{"compound": "vacuum-separated ZrO2 (001) slab containing 6 cation planes and constructed from the non-centrosymmetric orthorhombic structure (space group Pca2_1)", "system": "c-axis polarization, 1×2 cell (53 Å²) containing 1 O vacancy and 2 Sc in place of Zr, the dopants in the outermost cation plane on the P− side, with 2 OH⁻ adsorbed on P+ and 2 H⁺ on P−", "method": "one-shot HSE06 on r2SCAN+rVV10 orbitals and geometries", "remark": "the same calculation in r2SCAN+rVV10 missed its lab check; the doped film is only metastable with the dopants in the middle; includes a lasting rearrangement of the host with the dopants in the middle; includes a rearrangement of a face with the dopants in the middle", "scandium segregation energy relative to the mid-slab position, negative values favorable [eV per Sc]": -0.275}